Calculated properties

Formula	Case	Functional	Bader charge of Sr [e]	Hirshfeld moment of Sr [μB]	Net spin moment [μB]	Shortest Sr-N distance [Å]
one Sr atom on free-standing graphene with a single C vacancy whose 3 rim atoms are replaced by N	where it lands	r2SCAN+rVV10	1.56	0.00	0	2.32